First-principles data

When PbZnSSe in P3m1 is calculated with GGA-PBEsol, the directionally averaged hole effective mass (harmonic mean) is 0.799 m₀, the Voigt–Reuss–Hill shear modulus is 22.55 GPa, the Young's modulus (Voigt–Reuss–Hill average) is 59.31 GPa, the c11 is 89.20 GPa and the c12 is 34.11 GPa. When Rb2CdZnAs2 in P-6m2, no. 187 is calculated with PET-MAD-S 1.6+D3(BJ) (machine-learned potential), the Voigt–Reuss–Hill shear modulus is 20.77 GPa, the Young's modulus (Voigt–Reuss–Hill average) is 51.07 GPa, the c11 is 91.50 GPa, the c12 is 28.43 GPa, the c13 is 17.33 GPa and the c33 is 27.50 GPa. We ran HSE on BaCaS2O8 in R-3, no. 148 and found that its computed Eg^dir is 8.067 eV and its directionally averaged hole effective mass (harmonic mean) is 2.398 m₀. We ran rVV10 on TiTaW2Mo4 in R-3m, no. 166 and found that its computed energy band gap is 0.00 eV. When CaSnTi2O6 in Amm2 is calculated with mBJ, the directionally averaged hole effective mass (harmonic mean) is 1.501 m₀. When Sb4Se3 in R-3m, no. 166 (uniaxially strained by +1% along [1-100]) is calculated with r²SCAN+D3(BJ), the lowest q = 0 optical phonon frequency ν_opt (minus sign if imaginary) is 25.43 cm-1. We ran PET-OMAD-S (machine-learned potential) on Ca2SSe in R-3m, no. 166 (+1.5% (0001) biaxial strain) and found that its volume is 24.2 Å^3/atom. We ran AM05 on Au2Ga2SSe3 in C2, no. 5 and found that its directionally averaged hole effective mass (harmonic mean) is 0.234 m₀. When CaSn2Pb2S5 in Imm2, no. 44 is calculated with PET-MAD-S 1.6 (machine-learned potential), the volume is 25.4 Å^3/atom. When AgTlSe2O8 in C2/m, no. 12 is calculated with r²SCAN (remark: doubtful), the directionally averaged hole effective mass (harmonic mean) is 2.793 m₀. When K2CaSnS4 in P2/m, no. 10 is calculated with BEEF-vdW, the computed Eg^dir is 0.577 eV. We ran HSE on Ir3Au in Cmmm, no. 65 and found that its DOS near EF (about ±0.2 eV) is 0.935 states/eV per atom and its avg. Fermi velocity vF is 4.842 10⁵ m/s.